CuF3 (copper trifluoride) (C2/m), atomically thin sheet, 2 layers by LDA -> electron affinity (EA) 8.9 eV
Ba2ThS6 (P42/nmc), (100) surface, 5.5 Å film by r²SCAN+SOC -> electron affinity (EA) 2.5 eV
(110)-oriented LaOH surface (F-43m), 9.9 Å film by r²SCAN -> electron affinity (EA) 0.9 eV
(11-20)-oriented ordered In0.5Al0.5As0.5Sb0.5 surface (P3m1), 8.6 Å film by HSE06 -> electron affinity (EA) 3.7 eV
(010)-oriented NaSO2Br surface (P2_1/m), 11.0 Å film by HSE06 -> electron affinity (EA) 4.4 eV
CoCl3 (P-31m), sheet, 3 layers by r²SCAN+rVV10 -> electron affinity (EA) 5.5 eV
NaMn3O6 (C2/m), (010) surface, 4.2 Å film by SOGGA -> electron affinity (EA) 5.0 eV
(100)-oriented CdHg2Se2Te surface (Cmc2_1), 19.8 Å film by vdW-DF2 -> electron affinity (EA) 5.3 eV